MACE-MPA-0 (machine-learned potential) gives Co₃FeMnPd₃ in P4mm, tetragonal a bulk modulus B_0 of 158 GPa. r2SCAN+rVV10 gives F₃₀O₆Te₇ in R-3, rhombohedral a volume of 13 Å3/atom. mBEEF predicts that θ-Al2O3 in C2/m (remark: doubtful: the differences between the cells may be largely numerical noise or rounding) has an electron effective mass m* of 0.40 m_0. PBEsol predicts that HfLi₄Sc₅ in P4/mmm, tetragonal (remark: without LO-TO splitting) has an ω_max(Γ) of 382 cm⁻¹. PBEsol predicts that Dy₄S₂SiSn in I-4m2, tetragonal has a volume of 24 Å3/atom. r²SCAN predicts that AuCu₂Fe in R-3m, rhombohedral (constrained to the FePd₂Au lattice) has an electronic DOS in a window of about ±0.2 eV centered on the Fermi energy of 0.620 states/eV per atom, an average electron speed at the Fermi level of 4.577 10⁵ m/s, a near-E_F spin polarization of -53.45 % and a largest atomic spin magnetic moment of 3.180 Bohr magnetons. r2SCAN+rVV10 predicts that NO₃Y₄ in Pm-3m, cubic has an electronic DOS in a window of about ±0.2 eV centered on the Fermi energy of 0.295 states/eV per atom. rVV10 gives CrF₂MnO₂ in Cmmm, orthorhombic a net magnetic moment μ of 1.2 μB/atom.